Computed values

SevenNet-l3i5 (machine-learned potential) gives TiW₂NbSi₄ (space group #25) (remark: without LO-TO splitting) a highest phonon wavenumber at q = 0 (without LO–TO splitting) of 377 1/cm.